## GaAlCr2O6 (R3)
r2SCAN+U results
volume: 9.4 Å³/atom

## Er2YbSe4 (Pnma)
r2SCAN+rVV10 results
volume: 25.4 Å³/atom

## K2P3 (Fmmm)
r2SCAN+rVV10 results
volume: 28.0 Å³/atom

## CsTlPbBr6 (P312)
r2SCAN+rVV10 results
volume: 41.3 Å³/atom